Q: What does r2SCAN meta-GGA give for an Sn atom inserted into amorphous Hf₄₁Si₁₁N₄₈ (relaxed from the largest voids, mean over sites) (remark: a learned potential made the glass)?
A: The Bader charge of Sn (at the easiest hop's saddle) is -0.50 e, the Bader volume of Sn (at the easiest hop's saddle) is 29.2 Å³, the magnetic moment of Sn (at the easiest hop's saddle) is 0 μB and the distance from Sn to its nearest atom (at the easiest hop's saddle) is 2.34 Å.

Q: What does HSE06 hybrid DFT give for an N vacancy near the interface of HfO2 on GaN(0001) (0.9 Å into the GaN from interface 2, the N face, (000-1), of GaN against HfO2, at a site bonded to 3 Ga + 1 Hf) (remark: one site in one model; one charge is only metastable; this method missed its lab check)?
A: The transition level above valence band of amorphous HfO2 (-1/-3) is 4.25 eV, the transition level below conduction band of amorphous HfO2 (-1/-3) is 1.31 eV, the transition level above valence band of GaN (-2/-3) is 3.38 eV, the transition level below conduction band of GaN (-2/-3) is -0.17 eV, the transition level above valence band of amorphous HfO2 (-2/-3) is 4.06 eV and the transition level below conduction band of amorphous HfO2 (-2/-3) is 1.50 eV.

Task: estimate the r²SCAN+rVV10 on rescaled r²SCAN geometries result for Heᵢ diffusion in RhAl (rhodium aluminide) (Pm3̄m, no. 221) (remark: not checked against measurements).
Answer: migration barrier for diffusion in three dimensions (without zero-point energy) 0.49 eV and migration barrier for diffusion in three dimensions (with zero-point energy from r2SCAN) 0.43 eV

Q: What does r²SCAN + transition-state theory give for amorphous indium gallium zinc oxide (In:Ga:Zn = 10:1:1 in atomic ratio) with interstitial hydrogen (remark: a learned potential made the glass; the activation energy is too high, to judge by measurements)?
A: The standard deviation over samples of the activation energy of the defect's diffusivity (charge +1, 100 to 400 °C) is 0.14 eV.

Q: What does optB88-vdW//rev-vdW-DF2 give for CHCHCC* → C₂H₂* + C2* on Al-terminated Ni₂Al₃(101̄1) (remark: not checked against measurements)?
A: The reaction energy (each species adsorbed separately) is 0.14 eV.

Q: What does HSE06 ΔSCF on r²SCAN geometries give for P at the Ge position complexed with Y at the Ge position in α-quartz germanium dioxide (P3₁21, no. 152) (charge 0, atom: Y with 4 O at 2.08 to 2.20 Å, part of the defect) (remark: such values missed their lab check, which had only other elements)?
A: The core-level Y 3d binding-energy shift (relative to Y on Ge's site at charge -1) is 0.96 eV.

Q: What does harmonic transition-state theory on optB88-vdW//rev-vdW-DF2 give for CH₃CH* → CH₃C* + H* on the Ni/Si-terminated NiSi(010) surface (lattice parameters b < a < c) (remark: the same calculation in rev-vdW-DF2 missed its lab check on barriers)?
A: The log10 of the forward rate constant in s⁻¹ (200 °C) is 4.7, the log10 of the forward rate constant in s⁻¹ (300 °C) is 6.2, the log10 of the forward rate constant in s⁻¹ (400 °C) is 7.2 and the log10 of the backward rate constant in s⁻¹ (300 °C, per site at unit coverages) is 7.4.

Q: What does PBEsol on rescaled r²SCAN geometries give for an O interstitial in Nb₄N₃ (I4/mmm, no. 139) (most stable site, O taken from H2O with release of H2) (remark: not checked against measurements; the lowest interstitial has a host atom off its site, which may take a high barrier to reach; in the undisturbed crystal it would dissolve less, bind to vacancies more strongly and perhaps move faster)?
A: The solution energy (without zero-point energy) is -0.04 eV and the solution energy (with zero-point energy from r2SCAN) is -0.27 eV.

Q: What does r²SCAN with half a core hole give for an O atom (neighbours Ga at 1.90 Å (which has 5 O), Ga at 1.99 Å (5 O), In at 2.22 Å (6 O), In at 2.37 Å (6 O)) in amorphous InGaZnO_x (In/Ga/Zn molar ratio 2/3/1) (defect-free, quenched sample 2, 1 eV broadening, energy scale calibrated to ZnO's measured peak) (remark: such values missed their lab check; a learned potential made the glass)?
A: The onset of the O K-edge absorption (where the cross-section reaches 0.25 Mb) is 532.61 eV, the centroid of the O K-edge absorption (over 528 to 548 eV) is 538.96 eV, the peak energy of the O K-edge absorption (1st of 3 peaks) is 534.6 eV, the peak energy of the O K-edge absorption (2nd of 3 peaks) is 538.4 eV and the peak energy of the O K-edge absorption (3rd of 3 peaks) is 543.1 eV.

Q: What does r²SCAN+rVV10//rev-vdW-DF2 give for CH4 adsorbed on Al-terminated Al3Ti(110) precovered with 8.6 CH3 per nm² (1.4 nm² cell) (remark: the same calculation in rev-vdW-DF2 missed its lab check on clean surfaces; the surface itself rearranges; the layer rearranges into a lower form than its reference; an adsorbed state may be short-lived; the layer has a lower arrangement that the search missed; the layer is metastable)?
A: The adsorption energy (negative if bound) is -0.13 eV and the change in adsorption energy from the clean surface (positive if weaker) is -0.01 eV.

Q: What does DFT (PBEsol) give for random substitution of copper by cobalt in Cu (copper) (Fm3̄m, no. 225) (2.9 per 100 lattice sites, begun with parallel moments) (remark: a cell was relaxed with other moments than it ended with)?
A: The density of states at the Fermi level is 0.35 states/(eV atom).

Task: estimate the DD-PBE0 on HSE06 geometries result for P at the Si position complexed with a H interstitial in 3C-silicon carbide (F4̄3m, no. 216) (3C polytype, charge +1, spin 1/2, about C3v symmetry, nucleus: Si with 4 C at 1.87 to 1.92 Å, 3.15 Å from the atom with the most spin, mean of 6 alike) (remark: this charge is never the stable one).
Answer: net spin on the atom (in its Voronoi cell) 0.013 electrons

Task: estimate the DD-r²SCAN result for F at the O position complexed with Sr at the Hf position in HfZrO₄ (HZO) (Pc, no. 7) (an ordered alloy, in its lowest form at each charge) (remark: not checked against measurements).
Answer: relaxation volume (charge -1, Fermi level at the valence band top) 13.2 Å³, relaxation volume (charge -1, Fermi level at the conduction band bottom) 11.1 Å³, slope of the formation energy with tensile biaxial strain in the (001) plane (charge -1, Fermi level at the valence band top) -232 meV/% and slope of the formation energy with tensile strain under uniaxial stress along [100] (charge -1, Fermi level at the valence band top) -54 meV/%

Task: estimate the ωB97M-V/SMD//B3LYP-D4 result for the aqueous-phase oxidation of SiF₃-SiH₂SiH₃ (a model cluster for silicon) by HO₂⁻ at the Si-Si bond (3 further explicit waters, etchant at 1 mol/L, multistep oxidation) (remark: this method missed its lab check).
Answer: electronic energy of the reactant complex relative to the separated reactants -35.4 kJ/mol, electronic energy of the first intermediate relative to the separated reactants (adduct) -138.8 kJ/mol, electronic energy of the second transition state relative to the separated reactants (Si-O forms and 3 H transfers) -66.3 kJ/mol, electronic energy of the second intermediate relative to the separated reactants (adduct) -109.3 kJ/mol, electronic energy of the third transition state relative to the separated reactants (Si-O breaks) -103.2 kJ/mol and electronic energy of the third intermediate relative to the separated reactants (adduct) -125.3 kJ/mol

Task: estimate the HSE06 on r²SCAN geometries result for Au_Ga at the Ga core of the perfect 60° dislocation in GaAs (gallium arsenide) (F4̄3m, no. 216) (Burgers vector 1/2⟨110⟩, line along ⟨110⟩, glide plane (111), core structure: glide set, with a 5/7 ring and a single period, one defect per 16.0 Å of line) (remark: not checked against measurements).
Answer: most stable charge state (at the core, Fermi level at mid-gap) -2 e, most stable charge state (in the bulk, Fermi level at mid-gap) -1 e, transition level above the bulk valence band (+1/0, in the bulk) 0.02 eV, transition level above the bulk valence band (0/-1, in the bulk) 0.36 eV and transition level above the bulk valence band (-1/-2, in the bulk) 0.70 eV

Q: What does harmonic transition-state theory on optB88-vdW//rev-vdW-DF2 give for the reaction Mo(CH2CHCH2)Cp(CO)2* → Mo(cyclo[CCHCHCHCH])(CH2CHCH2)(CO)2* + H* on Mo(110) precovered with 4.6 O per nm² (1.75 nm² cell) (remark: the same calculation in rev-vdW-DF2 missed its lab check on clean surfaces' barriers; the barrier may be too high, as the path starts above the reactants' lowest state; may be too fast, as any rise to the separated fragments isn't counted)?
A: The log10 of the forward rate constant in s⁻¹ (200 °C) is -3.3, the log10 of the forward rate constant in s⁻¹ (300 °C) is -0.6 and the log10 of the forward rate constant in s⁻¹ (400 °C) is 1.3.